At the r2SCAN with semicore states level, an O atom (bonded to 2 Ga and 1 Zn at 1.82 to 1.97 Å) in amorphous InGaZnO4 of low density (5.24 g/cm³) (defect-free, quenched sample 2) (remark: such values missed their lab check; a learned potential made the glass) shows a quadrupole coupling C_Q of ¹⁷O of 4.35 MHz.
At the ωB97M-V//r2SCAN+rVV10 level, Si(100)-(2×1) with one F on each dimer atom and adsorbed HBr (molecular adsorbate, areal density 0.85 nm⁻²) (remark: not checked against measurements) shows an adsorption energy (negative if bound) of -0.23 eV.
At the r2SCAN with HSE06 band edges level, the point defect Se(O) in baddeleyite-type HfO2 (4e site, 3×Hf + 1×O coordination, d_avg = 2.19 Å, optimal growth limit for incorporation, with μ_Se − μ_Se(elemental) = 0 eV and μ_O − μ_O(elemental) = -3.38 eV) (remark: an unsure finite-size correction; not checked against measurements) shows a formation energy with Fermi level at valence band top (charge +6) of -5.18 eV, a formation energy with Fermi level at valence band top (charge +5) of -4.29 eV and a formation energy with Fermi level at valence band top (charge +4) of -3.96 eV.
At the HSE06-D3(BJ)//r2SCAN+rVV10 level, acetylacetone (enol) adsorbed on methylated amorphous SiO2 with 2.8 Si-CH3/nm² and 1.4 OH/nm² (model of SiOCH) (lateral cell area: 1.45 nm²) (remark: not checked against measurements; one patch of a glass that a learned potential made; the slab may have a lower form) shows a molecular adsorption energy (negative if bound) of -0.89 eV.